DFT results

formula & system & theory & remark & Arrhenius desorption energy E$_{des}$ of the gaseous product, T = 250 °C [eV] & log10(k$_{des}$/s⁻¹) of the gaseous product at 250 °C \\
\hline
clean Cu(111) & reaction [CH3O3S]* + Ru(tmm)(CO)3 → [CH3O3S]Ru(tmm)(CO)2* + CO (Ru(tmm)(CO)3 = tricarbonyl(trimethylenemethane)ruthenium) at a full inhibitor layer of methanesulfonic acid (bound by MeSO3H → CH3SO3* + ½ H2; 5.4 per nm²), 1.48 nm² supercell, gas pressure 10 Pa & transition-state theory on rev-vdW-DF2//r2SCAN+rVV10 & not checked against measurements; the reference layer relaxed to a lower form; with estimated vibrations & 0.18 & 12.7 \\
wurtzite CoO(0001) with 5.7 bridging OH per nm² (a model of cobalt's native oxide) & reaction Ru(cymene)(chd) → C16H21Ru* + H* (by C-H scission, and then H2O leaves to the gas, taking the surface's OH with it; Ru(cymene)(chd) = (1,3-cyclohexadiene)(p-cymene)ruthenium), 1.40 nm² cell, gas at 10 Pa & transition-state theory on optB88-vdW//r2SCAN+rVV10 & not checked against measurements; this method nearly closes the oxide's gap; with estimated vibrations & 0.86 & 9.3 \\